Within PET-MAD-S 1.6 (machine-learned potential), orthorhombic Rb3AuI2 in Immm is found to have an E_f of -1.30 eV atom⁻¹.